compound	space group	case	functional	remark	E_saddle,max − E_sub [eV]
Ti	P63/mmc	Ir migration by the interstitial mechanism	optB86b-vdW on r2SCAN geometries	the same calculation in r2SCAN missed its lab check	1.83